DFT results

Rh (Fm-3m), Te on Rh's site at the intrinsic stacking fault on (111) | r2SCAN meta-GGA (remark: this method missed its lab check) | change in fault energy per 1% of sites, estimated for a dilute random solid solution -7.2 mJ/m²